DFT results

Within Eliashberg theory (on r²SCAN's linear response, with PBEsol's spin-orbit correction), WMo8 [I4/mmm] is found to have a γ (r2SCAN, with SOC correction if any) of 15.26 mJ/(mol K²), an anisotropic Migdal–Eliashberg critical temperature Tc (r²SCAN, SOC-corrected where applicable) of 0.5 K, an EPC constant λ of 0.39, an isotropic Eliashberg Tc of 0.4 K, a London magnetic penetration depth of the defect-free crystal (r2SCAN plus any SOC correction) of 30 nm and a ξ0 (clean limit, r2SCAN + any SOC correction) of 2190 nm.